At the r²SCAN level, a Si dangling bond (backed by three Si, a centre of the Pb family) near the interface of interface model 2 of SiO2 on Si(111) (1.6 Å into the Si from interface 1, Fermi level at the VBM of Si, against H2 molecules) (remark: one site in one model; not checked against measurements) shows a formation energy in charge state +1, referenced to the H-passivated site of 1.34 eV, a formation energy in charge state 0, referenced to the H-passivated site of 1.15 eV and a formation energy in charge state -1, referenced to the H-passivated site of 1.83 eV. At the HSE level, a C dangling bond (backed by three Si) near the interface of SiO2 on 4H-SiC(11-20) (0.9 Å into the 4H-SiC from interface 1, Fermi level at the VBM of 4H-SiC, against H2 molecules) (remark: one site in one model; not checked against measurements) shows a formation energy in charge state +1, referenced to the H-passivated site of 2.34 eV, a formation energy in charge state 0, referenced to the H-passivated site of 2.20 eV and a formation energy in charge state -1, referenced to the H-passivated site of 4.08 eV. At the HSE level, an unsaturated bond on a Ge atom bonded to three O atoms, close to the interface of GeO2 on Ge(001) (3.6 Å into the amorphous GeO2 from interface 2, Fermi level at the VBM of Ge, against H2 molecules) (remark: one site in one model; not checked against measurements) shows a formation energy in charge state 0, referenced to the H-passivated site of 1.28 eV and a formation energy in charge state -1, referenced to the H-passivated site of 1.89 eV. At the HISS level, a germanium dangling bond with two Si back-bonds and one Ge back-bond near the SiO2/Si0.75Ge0.25(001) interface, Si0.75Ge0.25 relaxed (1.4 Å into the Si0.75Ge0.25 from interface 1, Fermi level at the VBM of Si0.75Ge0.25, against H2 molecules) (remark: one site in one model; not checked against measurements) shows a formation energy in charge state +1, referenced to the H-passivated site of 0.59 eV, a formation energy in charge state 0, referenced to the H-passivated site of 0.87 eV and a formation energy in charge state -1, referenced to the H-passivated site of 1.96 eV.